Calculated properties

formula; system; functional; remark; result
hydroxylated wurtzite ZnO(0001) (5.6 bridging OH/nm²); "surface O atom (bonded to H and Zn, and to Al of the adsorbate; donating an H bond to O; 0.7 Å above the adsorbate-free surface's top heavy atom) beside reacted AlMe3 (split into C2H6Al (on O) and CH3 (on Zn)), adsorbed at a surface density of 0.92 × 10¹⁴ per cm²"; HSE06 ΔSCF on r2SCAN+rVV10 geometries; "its lab check passed, but had no case like this; the slab has an unscreened polarization field; the slab's own field lowers the top's lines by roughly 0.2 eV against the substrate's; other products may be lower"; "O 1s core-level binding energy (CLBE, from the surface's pre-adsorption vacuum level, aligned to one measured peak) 534.41 eV; oxygen 1s core-electron binding energy shift (ΔCEBE) from the same level in the substrate 1.30 eV"
hydroxyl-terminated α-Al2O3(0001) at a bridging OH coverage of 15.3 nm⁻²; "O atom (in a molecule with no bond to the surface; bonded to C and Hf; one of 4 alike) of intact adsorbed Hf(OtBu)4, adsorbed at a surface density of 0.73 × 10¹⁴ per cm²"; PBEsol ΔSCF on r2SCAN+rVV10 geometries; its lab check passed, but had no case like this; "O 1s core-level binding energy (CLBE, from the surface's pre-adsorption vacuum level, aligned to one measured peak) 535.73 eV; oxygen 1s core-electron binding energy shift (ΔCEBE) from the same level in the substrate 1.39 eV"
TaN(001)/a-HfO2/TaN(001) stack with 4.8 extra O atoms per nm²; "added O atom (bonded to 1 Ta at 2.02 Å and 2 Hf at 2.12 Å; 1.9 Å into the amorphous HfO2 from the electrode's outer plane) at interstitial O (1.9 Å into the amorphous HfO2 from the electrode's outer plane) in a stack"; LAK ΔSCF on r2SCAN geometries; "atoms' shifts narrowly missed their lab check; one small model of the interface; the stack has a lower, rebuilt form; includes a wider rearrangement of the stack; the oxide's binding energies are probably too high"; O 1s CEBE (zero at E_F, scale calibrated to one measured line) 530.04 eV
dried a-SiO2 with strained, exposed Si atoms and 1.4 free OH groups per nm²; O atom (bonded to C and Si, and to Si of the surface) of intact adsorbed Si(OEt)4, adsorbed at a surface density of 0.69 × 10¹⁴ per cm²; HSE06 ΔSCF on r2SCAN+rVV10 geometries; "its lab check passed, but had no case like this; one small patch, and a learned potential made the glass; the surface is metastable, as it has a lower form; at best metastable, as a reacted form is lower"; "O 1s core-level binding energy (CLBE, from the surface's pre-adsorption vacuum level, aligned to one measured peak) 539.86 eV; oxygen 1s core-electron binding energy shift (ΔCEBE) from the same level in the substrate 1.70 eV"
hydroxyl-covered MgO(111) bearing 13.1 bridge-bonded OH per nm²; "surface O atom (bonded to H and 3 Mg, and to Zn of the adsorbate; donating an H bond to O; 0.2 Å above the adsorbate-free surface's top heavy atom) beside intact adsorbed ZnEt2, adsorbed at a surface density of 1.09 × 10¹⁴ per cm²"; PBEsol ΔSCF on r2SCAN+rVV10 geometries; its lab check passed, but had no case like this; "O 1s core-level binding energy (CLBE, from the surface's pre-adsorption vacuum level, aligned to one measured peak) 534.23 eV; oxygen 1s core-electron binding energy shift (ΔCEBE) from the same level in the substrate 1.87 eV"
OH-terminated amorphous InGaZnO4 (6.9 OH nm⁻²); "O atom (in C4H11O3Si; bonded to C and Si; accepting an H bond from O) of the adsorbed product of the step O-Si(OEt)3* + H2O → O-Si(OH)(OEt)2* + EtOH (earlier: Si(OEt)4 binds at O-H and loses OEt as EtOH), adsorbed at a surface density of 0.86 × 10¹⁴ per cm²"; r2SCAN ΔSCF on r2SCAN+rVV10 geometries; "its lab check passed, but had no case like this; one small patch, and a learned potential made the glass; the surface is metastable, as it has a lower form; the product may have lower forms"; "O 1s core-level binding energy (CLBE, from the surface's pre-adsorption vacuum level, aligned to one measured peak) 536.75 eV; oxygen 1s core-electron binding energy shift (ΔCEBE) from the same level in the substrate 2.21 eV; initial-state component of the O 1s binding energy shift with respect to the substrate line 0.41 eV; relaxation contribution to the O 1s chemical shift with respect to the substrate peak 1.80 eV"
bare (0001)-oriented ruthenium surface; "O atom (bonded to H and C, and to Ru of the surface; donating an H bond to O) of intact adsorbed 2,2,6,6-tetramethyl-3,5-heptanedione (enol), adsorbed at a surface density of 0.63 × 10¹⁴ per cm²"; RPBE ΔSCF on r2SCAN+rVV10 geometries; its lab check passed, but had no case like this; BE(O 1s) relative to the Fermi edge with single-line experimental calibration 531.97 eV
OH-terminated amorphous Ta2O5 (4.7 OH nm⁻²); "O atom (in C3H7AlO; bonded to C and Al) of the adsorbed product of the step O-H* + O-AlMe(OiPr)* → (O)2Al(OiPr)* + CH4 (earlier: AlMe2(OiPr) monomer binds at O-H and loses Me as CH4), adsorbed at a surface density of 0.79 × 10¹⁴ per cm²"; HSE06 ΔSCF on r2SCAN+rVV10 geometries; "its lab check passed, but had no case like this; one small patch, and a learned potential made the glass; the surface is metastable, as it has a lower form; the product may have lower forms"; "O 1s core-level binding energy (CLBE, from the surface's pre-adsorption vacuum level, aligned to one measured peak) 536.11 eV; oxygen 1s core-electron binding energy shift (ΔCEBE) from the same level in the substrate 0.79 eV"
clean monoclinic HfO2(-111) surface; "surface O atom (bonded to Hf, and to W of the adsorbate; 1.2 Å above the adsorbate-free surface's top heavy atom) beside reacted WCl6 (split into Cl5W (on Hf and O) and Cl (on Hf)), adsorbed at a surface density of 0.76 × 10¹⁴ per cm²"; PBEsol ΔSCF on r2SCAN+rVV10 geometries; "its lab check passed, but had no case like this; other products may be lower; less sure, as electrons probably drifted into a level that the hole pulls down"; "O 1s core-level binding energy (CLBE, from the surface's pre-adsorption vacuum level, aligned to one measured peak) 536.77 eV; oxygen 1s core-electron binding energy shift (ΔCEBE) from the same level in the substrate 1.12 eV"
non-crystalline Si2N2O with 1.7 NH2, 3.4 OH and 3.4 NH terminations per nm²; O atom (bonded to N and Si of the surface) of adsorbed atomic O, adsorbed at a surface density of 0.85 × 10¹⁴ per cm²; PBEsol ΔSCF on r2SCAN+rVV10 geometries; "its lab check passed, but had no case like this; one small patch, and a learned potential made the glass; the surface is metastable, as it has a lower form; a bond of the surface opens"; "O 1s core-level binding energy (CLBE, from the surface's pre-adsorption vacuum level, aligned to one measured peak) 537.14 eV; oxygen 1s core-electron binding energy shift (ΔCEBE) from the same level in the substrate 0.80 eV"
metal-insulator-metal structure with Pt(111) electrodes and an amorphous ZrO2 dielectric; "O atom (bonded to 3 Zr at 2.04 to 2.16 Å; 4.5 Å into the amorphous ZrO2 from the electrode's outer plane) in a stack"; LAK ΔSCF on r2SCAN geometries; "atoms' shifts narrowly missed their lab check; one small model of the interface; the oxide's binding energies are probably too high"; O 1s CEBE (zero at E_F, scale calibrated to one measured line) 529.20 eV
hydroxylated monoclinic ZrO2(-111), with 4.5 bridging OH per nm²; "surface O atom (bonded to Zr, and to Al of the adsorbate; accepting an H bond from O; 0.3 Å above the adsorbate-free surface's top heavy atom) beside the adsorbed product of the step O-H* + AlMe2Cl → O-AlMeCl* + CH4, coverage 0.75 per nm²"; r2SCAN ΔSCF on r2SCAN+rVV10 geometries; "its lab check passed, but had no case like this; the product may have lower forms"; "O 1s core-level binding energy (CLBE, from the surface's pre-adsorption vacuum level, aligned to one measured peak) 534.09 eV; oxygen 1s core-electron binding energy shift (ΔCEBE) from the same level in the substrate -0.57 eV; initial-state component of the O 1s binding energy shift with respect to the substrate line -0.99 eV; relaxation contribution to the O 1s chemical shift with respect to the substrate peak 0.42 eV"
clean TiN(100); O atom (bonded to C, and to Ti of the surface) of intact adsorbed COS, adsorbed at a surface density of 0.86 × 10¹⁴ per cm²; RPBE ΔSCF on r2SCAN+rVV10 geometries; its lab check passed, but had no case like this; BE(O 1s) relative to the Fermi edge with single-line experimental calibration 531.24 eV
Ge(100)-(2×1):H with H–Ge–Ge–H dimers; "O atom (in C4H10AlO; bonded to C and Al) of the adsorbed product of the step Ge-H* + AlMe2(OiPr) → Ge-AlMe(OiPr)* + CH4, adsorbed at a surface density of 0.78 × 10¹⁴ per cm²"; r2SCAN ΔSCF on r2SCAN+rVV10 geometries; "its lab check passed, but had no case like this; the product may have lower forms"; O 1s core-level binding energy (CLBE, from the surface's pre-adsorption vacuum level, aligned to one measured peak) 535.79 eV
fluorinated bixbyite In2O3(111) surface (3.4 bridging F/nm²); "O atom (in CHO2; bonded to C, and to In of the surface; one of 2 alike) of reacted HCOOH (split into CHO2 (on In) and H (on O)), adsorbed at a surface density of 0.56 × 10¹⁴ per cm²"; r2SCAN ΔSCF on r2SCAN+rVV10 geometries; "its lab check passed, but had no case like this; other products may be lower"; "O 1s core-level binding energy (CLBE, from the surface's pre-adsorption vacuum level, aligned to one measured peak) 537.64 eV; oxygen 1s core-electron binding energy shift (ΔCEBE) from the same level in the substrate 2.25 eV; initial-state component of the O 1s binding energy shift with respect to the substrate line 0.77 eV; relaxation contribution to the O 1s chemical shift with respect to the substrate peak 1.48 eV"
bare (111)-oriented iridium surface; O atom (bonded to N) of intact adsorbed Co(CO)3(NO), adsorbed at a surface density of 0.98 × 10¹⁴ per cm²; PBEsol ΔSCF on r2SCAN+rVV10 geometries; "its lab check passed, but had no case like this; at best metastable, as a reacted form is lower; a charge-transfer final state, so the main line may lie higher"; BE(O 1s) relative to the Fermi edge with single-line experimental calibration 532.88 eV